formula & symmetry & system & functional & remark & result \\
\hline
ZnSnO2 & P21/m & - & rev-vdW-DF2 & - & mean atomic volume 15.4 Å³ per atom \\
ReSeTe & P$\bar{3}$m1 & - & rVV10 & - & lowest optical phonon frequency at Γ (imaginary shown as negative) 20.68 cm⁻¹ \\
ReNbS2Te2 & - & sheet, +1.2% biaxial strain in its plane & DFT (PBEsol) & doubtful & E$_{vac}$ − E$_{CBM}$ 3.74 eV \\
GeSi$_3$O$_8$ & P3 & -1.5% (0001) biaxial strain & PET-OMAD-S (machine-learned potential) & - & mean atomic volume 15.9 Å³ per atom \\
VTiO$_4$ & Pnc2 & -3% axial strain along [001] at fixed cross-section & DFT (PBEsol) & - & average DOS within approximately ±0.4 eV of the Fermi level 0.417 states/eV per atom; spin polarization near the Fermi level 90.40 %; largest atomic spin magnetic moment 0.929 μ_B; total energy per atom referenced to zero strain 11.13 meV atom⁻¹; uniaxial stress σ (positive in tension) -11.78 GPa \\
Ti$_2$HfSr$_3$O$_9$ & P$\bar{3}$m1 & -1.5% (0001) biaxial strain & hybrid DFT (HSE06) & - & calculated minimum direct band gap 4.052 eV \\
ordered Ba$_{0.5}$Ca$_{0.5}$TiO$_{3}$ & Pmm2, no. 25 & - & revTPSS & - & calculated minimum direct band gap 2.843 eV \\
Hf$_4$C$_3$N & Pm$\bar{3}$m & - & MACE-MPA-0 (machine-learned potential) & - & mean atomic volume 12.2 Å³ per atom \\